{"formula": "non-crystalline InGaZnO4 formed by cooling at 270 kelvin per picosecond", "case": "O atom (neighbours Ga at 1.86 Å (which has 5 O), Zn at 1.94 Å (4 O), In at 2.13 Å (5 O); 2.62 Å from the defect) at an O vacancy (charge 0; the missing O was bonded to 2 Ga and 1 Zn; nearest metals Zn at 1.6 Å, Ga at 1.8 Å, Ga at 1.8 Å, Zn at 3.2 Å and In at 3.4 Å)", "xc": "r2SCAN with a full core hole", "remark": "such values missed their lab check; a learned potential made the glass", "shift of the onset of the O K-edge absorption (relative to the same atom without the defect) [eV]": -0.43, "shift of the centroid of the O K-edge absorption (relative to the same atom without the defect) [eV]": -0.21}